DFT results

We ran HSE06 ΔSCF on r2SCAN geometries on S_{O}-V_{Si} in quartz (SiO2) (space group No. 154) (charge -2, atom: S with 1 O at 1.71 Å and 1 Si at 2.13 Å, part of the defect) (remark: such values missed their lab check, which had only other elements) and found that its S 2p core-level binding energy shift relative to substitutional S on the O site in charge state 0 is -0.86 eV.